compound	space group	case	theory	result
Ti2Ge(10-10)	P-62m	6.0 Å film	DFT (r2SCAN)	mean nearest-neighbour distance 2.610 Å; film thickness t from the outermost nuclear positions 4.350 Å; minimum distance between any two atoms 2.569 Å
La2Ni4GeP3	P-4m2	-	DFT (PBEsol)	density of states N(E) averaged over approximately E_F ± 0.4 eV 0.532 states/eV per atom